Crystal & Symmetry & Functional & Computed band-gap energy [eV] \\
\hline
monoclinic ScIn$_3$N$_4$ & #6 & r²SCAN & 1.04 \\